Task: estimate the G0W0@r²SCAN result for Sc3HfN4 (space group Cmmm, orthorhombic).
Answer: excited-electron lifetime at 2 eV from one-shot GW 6.6 fs, electron IMFP at 2 eV (G0W0) 5.3 nm and electron IMFP at 5 eV (G0W0) 0.8 nm

Q: What does G0W0@r²SCAN give for Cu2In3Sn (space group Pn-3m, cubic)?
A: The excited-electron lifetime at 2 eV from one-shot GW is 15.8 fs, the electron IMFP at 2 eV (G0W0) is 17.7 nm, the electron IMFP at 5 eV (G0W0) is 3.8 nm, the τ_h at 2 eV (G₀W₀) is 12.3 fs and the hole IMFP at 2 eV (G0W0) is 10.5 nm.

Q: What does G0W0@r²SCAN give for In4Se (space group I4/m)?
A: The excited-electron lifetime at 2 eV from one-shot GW is 9.2 fs, the electron IMFP at 2 eV (G0W0) is 8.5 nm, the electron IMFP at 5 eV (G0W0) is 1.8 nm, the τ_h at 2 eV (G₀W₀) is 13.4 fs and the hole IMFP at 2 eV (G0W0) is 8.7 nm.

Q: What does G0W0@r²SCAN give for IrAl4 (space group Cmmm, orthorhombic)?
A: The excited-electron lifetime at 2 eV from one-shot GW is 15.1 fs, the electron IMFP at 2 eV (G0W0) is 10.2 nm, the electron IMFP at 5 eV (G0W0) is 2.6 nm, the τ_h at 2 eV (G₀W₀) is 9.9 fs and the hole IMFP at 2 eV (G0W0) is 5.7 nm.

Q: What does G0W0@r²SCAN give for HfZrN2 (space group R-3m, rhombohedral) (start: r²SCAN)?
A: The excited-electron lifetime at 2 eV from one-shot GW is 9.3 fs, the electron IMFP at 2 eV (G0W0) is 5.1 nm, the τ_h at 2 eV (G₀W₀) is 4.9 fs, the hole IMFP at 2 eV (G0W0) is 3.6 nm and the electron IMFP at 5 eV (G0W0) is 0.6 nm.

Task: estimate the G0W0@r²SCAN result for MnP-type NiSi (space group Pnma, orthorhombic).
Answer: excited-electron lifetime at 2 eV from one-shot GW 9.7 fs, electron IMFP at 2 eV (G0W0) 7.2 nm, electron IMFP at 5 eV (G0W0) 2.2 nm, τ_h at 2 eV (G₀W₀) 11.6 fs and hole IMFP at 2 eV (G0W0) 1.8 nm

Q: What does G0W0@r²SCAN give for Ag3Sn (space group Fm-3m, cubic)?
A: The excited-electron lifetime at 2 eV from one-shot GW is 21.0 fs, the electron IMFP at 2 eV (G0W0) is 21.0 nm, the electron IMFP at 5 eV (G0W0) is 4.4 nm, the τ_h at 2 eV (G₀W₀) is 13.5 fs and the hole IMFP at 2 eV (G0W0) is 13.9 nm.

Task: estimate the G0W0@r²SCAN result for LiCu12Al16 (space group I-43m) (start: r²SCAN).
Answer: excited-electron lifetime at 2 eV from one-shot GW 13.3 fs, electron IMFP at 2 eV (G0W0) 7.1 nm, τ_h at 2 eV (G₀W₀) 13.1 fs, hole IMFP at 2 eV (G0W0) 6.2 nm and electron IMFP at 5 eV (G0W0) 1.8 nm

Q: What does G0W0@r²SCAN give for Sn5Sb6 (space group Cmmm, orthorhombic) (start: r²SCAN)?
A: The excited-electron lifetime at 2 eV from one-shot GW is 11.2 fs, the electron IMFP at 2 eV (G0W0) is 13.2 nm, the τ_h at 2 eV (G₀W₀) is 7.4 fs, the hole IMFP at 2 eV (G0W0) is 6.9 nm and the electron IMFP at 5 eV (G0W0) is 3.1 nm.

Q: What does G0W0@r²SCAN give for Y2MgAu6 (space group I4/mmm, tetragonal) (start: r²SCAN)?
A: The excited-electron lifetime at 2 eV from one-shot GW is 10.6 fs, the electron IMFP at 2 eV (G0W0) is 4.8 nm, the τ_h at 2 eV (G₀W₀) is 11.1 fs, the hole IMFP at 2 eV (G0W0) is 6.5 nm and the electron IMFP at 5 eV (G0W0) is 1.0 nm.

Q: What does G0W0@r²SCAN give for Y3Te2Se2 (space group C2/m, monoclinic) (start: r²SCAN)?
A: The excited-electron lifetime at 2 eV from one-shot GW is 2.8 fs, the electron IMFP at 2 eV (G0W0) is 0.9 nm and the electron IMFP at 5 eV (G0W0) is 0.7 nm.

Q: What does G0W0@r²SCAN give for tetragonal SnP?
A: The excited-electron lifetime at 2 eV from one-shot GW is 18.0 fs, the electron IMFP at 2 eV (G0W0) is 15.7 nm, the electron IMFP at 5 eV (G0W0) is 2.7 nm, the τ_h at 2 eV (G₀W₀) is 16.2 fs and the hole IMFP at 2 eV (G0W0) is 13.6 nm.

Task: estimate the G0W0@r²SCAN result for Tl4Pb2Bi (space group Immm) (start: r²SCAN).
Answer: excited-electron lifetime at 2 eV from one-shot GW 8.3 fs, electron IMFP at 2 eV (G0W0) 7.5 nm, τ_h at 2 eV (G₀W₀) 6.2 fs, hole IMFP at 2 eV (G0W0) 4.3 nm and electron IMFP at 5 eV (G0W0) 1.6 nm

Q: What does G0W0@r²SCAN give for In3Sn (space group Pm-3m)?
A: The excited-electron lifetime at 2 eV from one-shot GW is 10.6 fs, the electron IMFP at 2 eV (G0W0) is 15.2 nm, the electron IMFP at 5 eV (G0W0) is 2.9 nm, the τ_h at 2 eV (G₀W₀) is 10.9 fs and the hole IMFP at 2 eV (G0W0) is 13.0 nm.

Q: What does G0W0@r²SCAN give for TaW (space group Imma, orthorhombic)?
A: The excited-electron lifetime at 2 eV from one-shot GW is 14.0 fs, the electron IMFP at 2 eV (G0W0) is 10.5 nm, the electron IMFP at 5 eV (G0W0) is 1.1 nm, the τ_h at 2 eV (G₀W₀) is 5.4 fs and the hole IMFP at 2 eV (G0W0) is 1.8 nm.

Task: estimate the G0W0@r²SCAN result for Zr2CN (space group R-3m).
Answer: excited-electron lifetime at 2 eV from one-shot GW 8.9 fs, electron IMFP at 2 eV (G0W0) 7.6 nm, electron IMFP at 5 eV (G0W0) 1.1 nm, τ_h at 2 eV (G₀W₀) 21.3 fs and hole IMFP at 2 eV (G0W0) 11.7 nm